Q: What does r2SCAN give for Hf2Cu2Be15 intermetallic in R-3m?
A: The energy of formation is -0.24 eV/atom.

Q: What does r2SCAN give for Ru3Ga2Al in Cmmm?
A: The energy of formation is -0.46 eV/atom.

Task: estimate the r2SCAN result for TaPd4In intermetallic in C2/m.
Answer: energy of formation -0.46 eV/atom

Q: What does r2SCAN give for the lanthanum magnesium nitride La6Mg23N in Fm-3m?
A: The energy of formation is -0.22 eV/atom.

Q: What does r2SCAN+rVV10 give for SrBiSb in P21/m?
A: The energy of formation is -0.78 eV/atom.

Q: What does r2SCAN+rVV10 give for the magnesium tin bromide Mg3SnBr8 in R-3m?
A: The energy of formation is -1.45 eV/atom.

Q: What does r2SCAN+rVV10 give for the rubidium indium aluminum chloride RbInAl2Cl8 in R-3?
A: The energy of formation is -1.85 eV/atom.

Q: What does r2SCAN give for Pd6Cu5Ag intermetallic in Cmmm?
A: The energy of formation is -0.08 eV/atom.

Task: estimate the r2SCAN result for the lanthanum cobalt germanide La2Co2Ge in C2/c.
Answer: energy of formation -0.28 eV/atom

Task: estimate the r2SCAN+U result for the strontium iron rhodium oxide SrFeRhO6 in P312.
Answer: energy of formation -1.50 eV/atom

Q: What does r2SCAN give for Sc6MgZr3 intermetallic in P2_1/m?
A: The energy of formation is 0.03 eV/atom.

Q: What does r2SCAN give for CoRh3Ga2 intermetallic in P4/mmm?
A: The energy of formation is -0.48 eV/atom.